DFT results

ordered Mg$_{0.125}$Cd$_{0.75}$Zn$_{0.125}$S (P$\bar{4}$2m, #111), external pressure of 4 GPa by HSE => change in volume -5.575 %
LaNbVSi2C (P4/mmm), at 10 GPa by GGA-PBEsol => change in volume -5.573 %
YbPdAs (P$\bar{6}$2m, #189), external pressure of 2 GPa by r²SCAN (remark: doubtful: the pseudopotential, basis or grid may have caused an error) => change in volume -1.942 %
FeCoPd$_{6}$ (P4/mmm, #123), external pressure of 7.5 GPa by GGA-PBEsol => change in volume -3.357 %
Sc$_{2}$CuInO$_{5}$ (P3m1, #156), external pressure of 9 GPa by r²SCAN => change in volume -9.703 %
ordered Hg$_{0.4}$Zn$_{0.6}$Se$_{0.8}$Te$_{0.2}$ (R3m, #160), external pressure of 2 GPa by HSE => change in volume -3.388 %
TaNb2MoCo8 (P3m1), at 10 GPa by GGA-PBEsol => change in volume -3.435 %
IrRh2Pt12 (I4/m), at 20 GPa by r²SCAN => change in volume -5.899 %
3R-Lu$_{2}$CCl$_{2}$, external pressure of 2 GPa by HSE06+D3 => change in volume -5.138 %
Ag$_{2}$PbSiO$_{4}$ (I$\bar{4}$, #82), external pressure of 8 GPa by HSE => change in volume -7.435 %
Hf$_{4}$SnS$_{9}$Se (P3m1, #156), external pressure of 6 GPa by HSE06+D3 => change in volume -13.38 %
ordered In$_{0.75}$Ga$_{0.25}$N (R$\bar{3}$m, #166), external pressure of 7.5 GPa by HSE => change in volume -3.320 %
ordered Mg$_{1.5}$Zn$_{0.5}$SnO$_{3}$ (P4mm, #99), external pressure of 3 GPa by HSE06+D3 => change in volume -10.87 %
CsLiTeBr4Cl2 (C2), at 2 GPa by HSE => change in volume -12.60 %
GeTiO$_{3}$ (P4mm, #99), external pressure of 16 GPa by HSE => change in volume -15.18 %
Ir$_{2}$Co$_{7}$Ni (P3m1, #156), external pressure of 5 GPa by GGA-PBEsol => change in volume -1.908 %